r2SCAN run on Sc2SiTe (R-3m) finished: bulk modulus = 72 GPa
r2SCAN run on Pd6PbTe (Fm-3m) finished: bulk modulus = 142 GPa